Calculated properties

We ran transition-state theory on r²SCAN+rVV10 on the reaction GeCl4 → GeCl3* + Cl* on H-covered Si0.5Ge0.5(100)-(2×1) in which both atoms of every dimer carry one H each (surface cell area 1.22 nm², p = 10 Pa) (remark: this method missed its lab check on sticking probabilities; one random arrangement of the alloy; other bonds change too; with estimated vibrations) and found that its log₁₀ of the net reaction rate per surface site (s⁻¹) at 150 °C, side reactions ignored is -14.8, its log₁₀ of the net reaction rate per surface site (s⁻¹) at 250 °C, side reactions ignored is -11.9, its log₁₀ of the net reaction rate per surface site (s⁻¹) at 350 °C, side reactions ignored is -9.9 and its log₁₀ of the net reaction rate per surface site (s⁻¹) at 450 °C, side reactions ignored is -8.6.